[MACE-MPA-0 (machine-learned potential)] Na₂SO (P31m, No. 157), ε_biax = +2% in the (0001) plane, all other strains zero: energy relative to the unstrained structure = 3.610 meV/atom, half-trace of the in-plane stress tensor (compression negative) = 1.530 GPa